DFT results

| compound | symmetry | functional | computed band gap [eV] |
|---|---|---|---|
| tetragonal Be4SiAs2Se3 | I-4m2 | r²SCAN | 1.80 |
| tetragonal ScFeSi3 | I4mm | r²SCAN | 0.00 |